DFT results

With r2SCAN, we obtain for the PtNi₂Fe(110) surface (Cmcm) a surface energy of 2.10 J m-2.
Calculations on Zn₃Ca₃Sb₄ (I4̄3d) (temperature: 300, bands: hse06, carriers: electrons, doping: 19) with r2SCAN's bands fitted to HSE06's (with spin-orbit coupling) yield a SOC-included HSE06 gap of the input bands of 0.79 eV.
Calculations on Re3CoOs (Pmma) with r2SCAN yield a magnetic moment per atom of 0.00 Bohr magnetons per atom.
Calculations on Si₃Te₅Se (P2₁/c) with r2SCAN yield a bulk modulus B of 16 GPa.
With r2SCAN, we obtain for TlAuTi (F4̄3m) a formation energy per atom of -0.10 eV/atom.
Calculations on TiO₂-OI (Pbca) with r2SCAN with the gap of HSE06, with independent particles yield an Im(ñ) of the film at 532 nm of 0.00 and a film refractive index at 532 nm of 2.61.
Calculations on ordered Mg₀.₅Hg₀.₂₅Zn₀.₂₅Se (I4̄2m) with r2SCAN+rVV10 yield a magnetic moment per atom of 0.00 Bohr magnetons per atom.
Calculations on the SnZrTe₃(103) surface (Pnma) with r2SCAN yield a surface energy of 0.09 J m-2.
With r2SCAN0, we obtain for ReWBa₂Rb₃SiO₁₂ (P1̄) a formation energy per atom of -2.47 eV/atom.
Calculations on Zn₄Cu₁₁GeSe₁₆ (R3m) with r2SCAN yield a bulk modulus B of 71 GPa.
With r2SCAN, we obtain for calcite-type AlBO₃ (R3̄c) (temperature: 300) a lattice thermal conductivity κL in the c direction at 300 K from the phonon BTE with the r2SCAN functional of 42.58 W/m·K.
Calculations on SnMgAs₂ (P4̄m2) with r2SCAN+rVV10 yield a pressure coefficient of the highest zone-center phonon frequency of 8.07 cm⁻¹ per GPa, a Gruneisen parameter of the highest-frequency Gamma-point phonon of 1.47, a pressure coefficient of the highest-frequency Raman mode of 8.07 cm⁻¹ per GPa, a minimum Grüneisen parameter of zone-center modes above 50 cm⁻¹ of -2.38, a bulk modulus from hydrostatic compression of 56 GPa and an ω_max(Γ) without LO-TO splitting of 304 cm-1.
With r2SCAN, we obtain for V₃Zn₃Na₄O₁₂Cl (P6₃) an elastic shear modulus of 11 GPa and a Young's modulus of 31 GPa.
With a learned potential, quasi-harmonic to first order, on a structure that the potential relaxed and DFT didn't, we obtain for NbCrBa₂O₆ (Fm3̄m) a MLIP-predicted c-axis CTE at 300 K of 7.8 ×10⁻⁶ K⁻¹.
Calculations on GeWO₅ (I4̄) with r2SCAN, of the electrons alone, at long wavelengths yield a refraction index of 2.195 and a birefringence magnitude of 0.002.
Calculations on the NiWB₂(100) surface (C2/m) (treated as non-magnetic) with r2SCAN yield a work function of 5.01 eV.